DFT results

alpha-cristobalite SiO2 [P43212], (100) surface, 5.1 Å film by LAK (remark: doubtful: it includes the strain energy of another functional's geometry) → surface energy per unit area 0.8 J/m2; vs expt.: SiO2 (phase not stated): mean surface energy = 0.287 J/m²
ordered In0.6Al0.4P [R3m], (11-20) facet, 4.1 Å thick layer by PBEsol (remark: doubtful: it includes the strain energy of another functional's geometry) → surface energy per unit area 0.6 J/m2
CrB-type strontium monosilicide, (001) facet, 12.2 Å thick layer by PBEsol (remark: doubtful: it includes the strain energy of another functional's geometry) → surface energy per unit area 0.7 J/m2
Al5N3As2 [I-4m2], (100) facet, 3.5 Å thick layer by PBE → surface energy per unit area 0.6 J/m2